Simulation summary

crystal & space group & method & result \\
\hline
C40H28CuN2O6 & P-1 & r²SCAN+rVV10 & distance to the next valence band of its spin 0.04 eV; distance to the valence top of the other spin 0.14 eV \\
Ti$_{6}$WRh$_{5}$ & Cmmm & r2SCAN & unscreened plasma energy of free electrons 4.08 eV; least unscreened plasma energy over polarisations 3.61 eV; lowest plasmon 11.45 eV; sunlight absorbed by an opaque piece 41 %; daylight through a 10 nm film 15 %; width of hyperbolic range 0.00 eV \\
Ti$_{6}$RhSn$_{2}$ & P$\bar{6}$2m & r2SCAN & unscreened plasma energy of free electrons 3.50 eV; least unscreened plasma energy over polarisations 1.55 eV; lowest plasmon 15.88 eV; plasmonic quality −ε1/ε2 at 633 nm 0.01; sunlight absorbed by an opaque piece 44 %; daylight through a 10 nm film 27 % \\
ScCu$_{4}$ZnGa$_{2}$ & R$\bar{3}$m & r2SCAN & interband ε2 (3 eV) 15; interband ε2 (5 eV) 6.0 \\
USe2I2 & P-1 & r²SCAN+rVV10 & volume 35 Å³ per atom \\
Pd$_{2}$Pt$_{5}$In & Pbam & r2SCAN & nearest neighbours (Pd–In) 2.76 Å; nearest neighbours (Pd–Pt) 2.77 Å; nearest neighbours (Pt–Pt) 2.77 Å \\
Hf7SiO16 & P-1 & r2SCAN & electron effective mass 4.40 electron masses \\
Sc6BiP4 & Cmcm & r2SCAN & formation energy -1.4 eV per atom \\
Hg$_{4}$OF$_{6}$ & P6$_{3}$mc & r2SCAN & mean Bader charge (Hg) 1.28 e; mean Bader charge (O) -0.89 e; mean Bader charge (F) -0.70 e \\
TiOsGe & Ima2 & r2SCAN & states at Fermi level with spin-orbit coupling 0.28 per eV per atom \\
Mn$_{2}$Ni$_{3}$As & R$\bar{3}$m & r2SCAN & elastic constant (C11) 257 GPa; elastic constant (C12) 83.5 GPa; elastic constant (C13) 104 GPa; elastic constant (C33) 347 GPa; elastic constant (C44) 72.4 GPa; elastic constant (C14) 7.6 GPa \\
MgRh$_{3}$Si$_{7}$ & R$\bar{3}$c & r2SCAN & colour CIELAB (L*) 74; colour CIELAB (a*) 2; colour CIELAB (b*) -3; colour CIELAB (C*) 4 \\
PbMnGe$_{2}$Cl$_{8}$ & P$\bar{1}$ & r²SCAN+U+rVV10 & magnetic moment 0.0 μB per atom \\
Cs$_{2}$LiLaI$_{6}$ & P$\bar{3}$m1 & r²SCAN+rVV10 & electron mass (in the ab plane) 1.6 m_e; electron mass (along c) 2.3 m_e \\
Zr$_{4}$CON$_{2}$ & P2/m & r2SCAN & states at the Fermi level per eV per atom of its element (Zr 4d) 0.45; states at the Fermi level per eV per atom of its element (C 2p) 0.094; states at the Fermi level per eV per atom of its element (O 2p) 0.069; states at the Fermi level per eV per atom of its element (N 2p) 0.091 \\
Sr$_{2}$GaBi$_{5}$ & I4mm & r²SCAN+rVV10 & nearest neighbours (Ga–Bi) 3.13 Å; nearest neighbours (Sr–Bi) 3.45 Å \\
ScTiIn & Cmcm & r2SCAN & mean Bader basin volume (Sc) 13.4 Å³; mean Bader basin volume (Ti) 17.5 Å³; mean Bader basin volume (In) 31.7 Å³ \\
Mg$_{5}$CuAg$_{2}$ & Pbam & r2SCAN & mean Bader basin volume (Mg) 7.2 Å³; mean Bader basin volume (Cu) 33.4 Å³; mean Bader basin volume (Ag) 38.5 Å³ \\
Sc2NiAl & Pmm2 & r2SCAN & mean interband ε2 from 800 to 2500 nm 28 \\
SrIrAl$_{2}$ & Cmcm & r2SCAN & formation energy -0.7 eV per atom \\
LaAgSn$_{2}$ & Cmcm & r2SCAN & plasma frequency 3.37 eV; rms Fermi velocity 5.85 ×10⁵ m/s; resistivity times mean free path 28.3 ×10⁻¹⁶ Ω m²; lowest plasma frequency 2.14 eV; highest plasma frequency 4.11 eV; resistivity times mean free path along best axis 20.7 ×10⁻¹⁶ Ω m² \\
MnCoPt$_{6}$ & P4/mmm & r2SCAN & electrons per atom (filled shells, Mn 3d) 5.5; band centre from the Fermi level (filled shells, Mn 3d) -3.06 eV; electrons per atom (filled shells, Co 3d) 7.5; band centre from the Fermi level (filled shells, Co 3d) -3.03 eV; electrons per atom (filled shells, Pt 5d) 9.0; band centre from the Fermi level (filled shells, Pt 5d) -3.58 eV \\
Ba$_{19}$In$_{9}$N$_{9}$ & C2/m & r²SCAN+rVV10 & states at the Fermi level 0.31 per eV per atom \\
ordered Cs$_{1.5}$Rb$_{0.5}$CoCl$_{4}$ & P$\bar{3}$m1 & r²SCAN+U+rVV10 & largest spin moment within a sphere 2.57 μB \\
MgIrZn & Imma & r2SCAN & resistivity times mean free path along worst axis 29.6 ×10⁻¹⁶ Ω m² \\
C6H8Cu2Mo3N6O10 & P-1 & r²SCAN+rVV10 & nearest neighbours (C–H) 1.08 Å; nearest neighbours (C–N) 1.32 Å; nearest neighbours (Mo–O) 1.70 Å; nearest neighbours (Cu–N) 1.92 Å; nearest neighbours (Cu–O) 1.92 Å \\
YZr$_{2}$RhPt$_{2}$Zn$_{3}$ & Amm2 & r2SCAN & interband ε2 (3 eV) 15; interband ε2 (5 eV) 8.4 \\
CsNaNbCl$_{6}$ & P$\bar{3}$1c & r²SCAN+rVV10 & site moments (Nb) 0.64 μB \\
Sr2Rh2Al & Immm & r2SCAN & interband ε2 (0.5 eV) 38; interband ε2 (0.75 eV) 18; interband ε2 (1 eV) 14; interband ε2 (1.25 eV) 14; interband ε2 (1.5 eV) 11; interband ε2 (2 eV) 11 \\
Mg$_{2}$In$_{2}$Sn$_{3}$ & Cmmm & r2SCAN & quadrupole coupling size (In) 99.1 MHz; highest NQR line (In) 16.5 MHz \\
LaCm(PO$_{4}$)$_{2}$ & I$\bar{4}$m2 & r²SCAN shifted to the HSE06 gap & onset of direct absorption at 1 per μm 7.08 eV; theoretical onset above band gap 0.18 eV; onset of direct absorption at 10 per μm 7.26 eV; direct absorption at 589 nm 0.00 per μm; efficiency of an ideal solar cell 0.5 μm thick by direct absorption 0.0 % \\
Pd$_{8}$Cu$_{2}$Al & C2/m & r2SCAN & field gradient Vzz (Cu) -0.70 ×10²¹ V/m²; field gradient's asymmetry (Cu) 0.51; quadrupole coupling size (Cu) 3.71 MHz; highest NQR line (Cu) 1.94 MHz; field gradient Vzz (Al) 0.52 ×10²¹ V/m²; field gradient's asymmetry (Al) 0.37 \\